First-principles data

interstitial H in amorphous In-Si-Zn oxide (In:Si:Zn = 3:1:2), charge 0, with H bonded to Zn at 1.64 Å, Zn at 1.77 Å, and 2.30 Å from the nearest O | r2SCAN (remark: a learned potential made the glass) | QTAIM charge of H -0.28 e
added hydrogen atom in amorphous TaC, in one cell, at the most stable site, with nearby atoms Ta 2.04, Ta 2.08, Ta 2.22, Ta 2.48 Å away | r2SCAN (remark: a learned potential made the glass) | Bader charge Q$_{B}$ of hydrogen -0.63 e | approximate partial atomic volume of hydrogen 2.1 Å³ | greatest distance moved by a host atom (one of the carbon atoms) 1.41 Å